Calculated properties

With PBE, we obtain for Mg2SnSiO6 (space group R3) (remark: doubtful: it includes the strain energy of another functional's geometry) an E_f of -2.29 eV per atom.
With PBE+D3(BJ), we obtain for a freestanding sheet of CdI2 (two layers, parallel, I over a deeper I) a valence band maximum below the vacuum level of 6.25 eV.